* α-cristobalite SiO2(101) with 4.9 Q3 silanols (single Si-OH) per nm², reaction Al-O-H* + HfCl4 → Al-O-HfCl3* + HCl (next cycle's ligand exchange; following O-H* + AlMe3 → O-AlMe2* + CH4 and then O-AlMe2* + H2O → O-AlMe(OH)* + CH4 and then O-AlMe(OH)* + H2O → O-Al(OH)2* + CH4; the grafted Al is bonded to one O and one OH of the surface), 1.63 nm² cell: HSE06-D3(BJ)//r2SCAN+rVV10 (remark: r2SCAN+rVV10 missed its lab check on barriers) activation barrier (from the adsorbed state) 1.12 eV, transition-state energy (relative to the separated reactants) -0.71 eV, reverse barrier (from the adsorbed products) 0.02 eV, overall barrier (largest rise from any state to a later one, desorption included) 1.36 eV
* fluorine-terminated silicon (110) with one Si-F bond per top-layer atom, etch step (*Si)(*SiF)2SiF + H2O(g) + H2O(g) → (*Si)(*SiF)2Si(OH) + HF(g) + H2O(g) (H2O replacing F, with a second H2O as the proton's relay), 1.25 nm² cell: HSE06-D3(BJ)//r2SCAN+rVV10 (remark: r2SCAN+rVV10 missed its lab check on barriers; a higher saddle may lie on the way) activation barrier (from the adsorbed state) 0.91 eV, transition-state energy (relative to the separated reactants) -0.07 eV, reverse barrier (from the adsorbed products) 0.13 eV, overall barrier (largest rise from any state to a later one, desorption included) 1.14 eV
* amorphous CaMgSi2O6 network, reaction Ca-O + H2O → Ca-OH + H-O of one molecule with one Ca-O bond, at the bond with the lowest transition state found: r2SCAN on r2SCAN+rVV10 geometries (remark: barely checked against measurements; a learned potential made the glass; probably about 0.2 eV too low, to judge by coupled cluster on molecules; the search is unsure in glasses with a metal; the molecule may have easier ways to react) activation barrier (from the molecule's lowest state beside the bond) 0.27 eV
* Si0.5Ge0.5(100)-(2×1) with one H per dimer atom, etch step (*Ge)2(*GeH)SiF + HF(g) + H2O(g) → (*Ge)2SiF2 + *GeH2 + H2O(g) (HF breaking the Si-Ge dimer bond, with H2O as the proton's relay), at a site where one Si atom starts bonded to F at 1.61, Ge at 2.38, Ge at 2.39, Ge at 2.45 Å, 1.22 nm² cell: rev-vdW-DF2//r2SCAN+rVV10 (remark: r2SCAN+rVV10 missed its lab check on barriers; a higher saddle may lie on the way; a lower path may exist; one random arrangement of the alloy; the saddle covers only a later part of the step) activation barrier (from the adsorbed state) 0.85 eV, transition-state energy (relative to the separated reactants) 0.06 eV
* β-Si3N4(10-10) surface with 4.5 NH2/nm² and 4.5 NH/nm², reaction NH2* + aniline → NHPh* + NH3 (surface group's replacement), 1.32 nm² cell: RPBE//r2SCAN+rVV10 (remark: not checked against measurements) activation barrier (from the adsorbed state) 1.99 eV, transition-state energy (relative to the separated reactants) 2.12 eV, reverse barrier (from the adsorbed products) 1.68 eV, overall barrier (largest rise from any state to a later one, desorption included) 2.12 eV
* clean (111) surface of copper, reaction HfCp(NMe2)3 → Hf(C5H5)(NMe2)2* + NMe2* (HfCp(NMe2)3 = (cyclopentadienyl)tris(dimethylamido)hafnium), 0.88 nm² cell: rev-vdW-DF2//r2SCAN+rVV10 (remark: r2SCAN+rVV10 missed its lab check on barriers; crowded by its periodic images) activation barrier (from the adsorbed state) 0.60 eV, transition-state energy (relative to the separated reactants) -0.19 eV
* H-covered silicon (001) surface with 2×1 periodicity, apart from the reaction site, containing one subsurface Ga atom just under the reaction site, reaction Si2H6(g) → SiH3* + SiH3* (dissociative adsorption) at the two atoms of one dimer (bare Si and bare Si), 2.36 nm² cell: rev-vdW-DF2//r2SCAN+rVV10 (remark: r2SCAN+rVV10 missed its lab check on barriers) activation barrier (from the adsorbed state) 0.48 eV, transition-state energy (relative to the separated reactants) 0.05 eV, reverse barrier 1.95 eV, overall barrier (largest rise from any state to a later one) 0.48 eV
* amorphous InGaZnO4 with 6.9 OH/nm², reaction O-AlMeCl* + H2O → O-AlCl(OH)* + CH4 (co-reactant's ligand exchange; following O-H* + AlMe2Cl → O-AlMeCl* + CH4; the grafted Al is bonded to one O and one OH of the surface), 1.16 nm² cell: RPBE//r2SCAN+rVV10 (remark: r2SCAN+rVV10 missed its lab check on barriers; a higher saddle may lie on the way; one patch of a glass that a learned potential made; other bonds change too; the barrier may be largely the molecule's release from another site) activation barrier (from the adsorbed state) 1.09 eV, transition-state energy (relative to the separated reactants) 0.82 eV, reverse barrier (from the adsorbed products) 1.95 eV, overall barrier (largest rise from any state to a later one, desorption included) 1.20 eV
* amorphous MoO3 with 4.1 OH per nm² (a model of molybdenum's native oxide), carrying the product of O-H* + MoO2Cl2 → O-MoO2Cl* + HCl, reaction MoO2Cl* + H2 → MoHO2* + HCl, 1.46 nm² cell: r2SCAN+rVV10 (remark: not checked against measurements; an approximate top, which may be no true saddle; one patch of a glass that a learned potential made; the precursor's own reaction is doubtful) activation barrier (from the adsorbed state) 1.26 eV, transition-state energy (relative to the separated reactants) 1.21 eV
* HfF4(100), ligand transfer F* + B(CH3)3 → CH3* + BF(CH3)2, which hands CH3 to a top Hf atom (originally bonded to 6 F), 1.52 nm² cell: RPBE//r2SCAN+rVV10 (remark: r2SCAN+rVV10 missed its lab check on barriers) activation barrier (from the adsorbed state) 0.76 eV, transition-state energy (relative to the separated reactants) 1.32 eV, reverse barrier (from the adsorbed products) 0.19 eV, overall barrier (largest rise from any state to a later one, desorption included) 1.32 eV
* Cu2O(100) with 5.6×10¹⁴ cm⁻² bridging OH (copper native oxide model), reaction O-H* + Ru(PhEt)(Et-chd) → O-Ru(Et-chd)(PhEt·H)* (Ru(PhEt)(Et-chd) = (1-ethyl-1,4-cyclohexadiene)(ethylbenzene)ruthenium), 1.43 nm² cell: rev-vdW-DF2//r2SCAN+rVV10 (remark: r2SCAN+rVV10 missed its lab check on barriers; a lower path may exist; crowded by its periodic images) activation barrier (from the adsorbed state) 1.66 eV
* hydroxylated alpha-Al2O3 (0001) surface with 15.3 bridging OH groups per square nanometre, reaction O-SiMe2(NMe2)* + H2O → O-SiMe2(OH)* + HNMe2 (co-reactant's ligand exchange; following O-H* + SiMe2(NMe2)2 → O-SiMe2(NMe2)* + HNMe2; the grafted Si is bonded to one O of the surface), 1.37 nm² cell: r2SCAN+rVV10 (remark: this method missed its lab check on barriers) activation barrier (from the adsorbed state) 1.63 eV, transition-state energy (relative to the separated reactants) 0.97 eV, reverse barrier (from the adsorbed products) 1.90 eV